- non-crystalline In-Zn oxide of metal composition In:Zn = 1:5, Zn atom (bonded to 4 O; 3.48 Å from the defect) at an O vacancy (charge 0; the missing O was bonded to 4 Zn; nearest metals Zn at 1.6 Å, Zn at 1.7 Å, Zn at 1.8 Å, Zn at 2.5 Å and In at 3.0 Å): DFT-r2SCAN (remark: such values missed their lab check; a learned potential made the glass; it may ionize in a larger cell; the sign means little, as η is near 1) ⁶⁷Zn quadrupolar coupling constant C_Q -17.0 MHz, electric field gradient asymmetry parameter 0.95
- amorphous In-Ga-Zn oxide (In:Ga:Zn = 1:2:1), Zn atom (bonded to 5 O; to 4 O without the defect; 3.91 Å from the defect) at an O vacancy (charge +2; the missing O was bonded to 2 Ga and 2 Zn; nearest metals Ga at 2.1 Å, Zn at 2.2 Å, Zn at 2.5 Å, Ga at 2.6 Å and Ga at 3.4 Å): DFT-r2SCAN (remark: such values missed their lab check; a learned potential made the glass) ⁶⁷Zn quadrupolar coupling constant C_Q -23.9 MHz, electric field gradient asymmetry parameter 0.75
- non-crystalline Ga-Zn oxide of metal composition Ga:Zn = 2:1, Zn atom (bonded to 4 O; 2.79 Å from the defect) at interstitial H (charge -1; as a hydroxyl; nearest metals Ga at 2.4 Å, Ga at 2.4 Å, Ga at 2.7 Å, Zn at 2.8 Å and Ga at 3.1 Å): DFT-r2SCAN (remark: such values missed their lab check; a learned potential made the glass; metals trap two of the electrons; includes a lasting rearrangement of the glass) ⁶⁷Zn quadrupolar coupling constant C_Q 30.8 MHz, electric field gradient asymmetry parameter 0.71
- non-crystalline Ga-Zn oxide of metal composition Ga:Zn = 1:5, Zn atom (bonded to 4 O; 3.64 Å from the defect) at interstitial H (charge -1; as a hydroxyl; nearest metals Zn at 2.4 Å, Zn at 2.5 Å, Zn at 2.5 Å, Zn at 2.8 Å and Zn at 3.1 Å): HSE06 on r2SCAN geometries (remark: such values missed their lab check; a learned potential made the glass; it may ionize in a larger cell; metals trap two of the electrons, and in HSE06 such forms are almost never as stable as charge +1; the sign means little, as η is near 1) ⁶⁷Zn quadrupolar coupling constant C_Q 19.1 MHz
- a-In–Ga–Zn–O with cation ratio In:Ga:Zn = 1:3:6, Zn atom (bonded to 4 O and 1 H; to 4 O without the defect; 1.88 Å from the defect) at interstitial H (charge -1; as H on metal; nearest metals Zn at 1.6 Å, Zn at 1.9 Å, Zn at 2.7 Å, Ga at 2.9 Å and Zn at 3.3 Å): DFT-r2SCAN (remark: such values missed their lab check; a learned potential made the glass; usually not the lowest form at this charge; includes a lasting rearrangement of the glass) ⁶⁷Zn quadrupolar coupling constant C_Q -18.8 MHz, electric field gradient asymmetry parameter 0.50
- amorphous In-Ga-Zn oxide (In:Ga:Zn = 3:2:1), Zn atom (bonded to 4 O; to 5 O without the defect; 3.10 Å from the defect) at an O vacancy with one H 2.4 Å away (charge -1; as H on metal; the missing O was bonded to 1 In, 1 Ga and 2 Zn; the metals nearest to the vacant site are In at 1.7 Å, In at 1.9 Å, Ga at 2.5 Å, In at 2.5 Å and In at 3.4 Å): LAK on r2SCAN geometries (remark: such values missed their lab check; a learned potential made the glass; it may ionize in a larger cell; metals trap two of the electrons, and in HSE06 such forms are almost never as stable as charge +1) ⁶⁷Zn quadrupolar coupling constant C_Q -19.3 MHz
- a-In–Ga–Zn–O with cation ratio In:Ga:Zn = 2:1:3, Zn atom (bonded to 4 O at 1.86 to 2.03 Å), defect-free, melt-quenched sample 3: LAK on r2SCAN geometries (remark: such values missed their lab check; a learned potential made the glass) ⁶⁷Zn quadrupolar coupling constant C_Q 25.7 MHz
- a-In–Ga–Zn–O with cation ratio In:Ga:Zn = 3:1:1, Zn atom (bonded to 4 O at 1.94 to 2.02 Å), defect-free, melt-quenched sample 5: r2SCAN with semicore states (remark: such values missed their lab check; a learned potential made the glass) ⁶⁷Zn quadrupolar coupling constant C_Q 25.5 MHz